{"formula": "Si: silicon with 3 N added, in charge state +1, structure 5374b4", "xc": "r²SCAN", "net change in energy since the start [eV]": -0.94}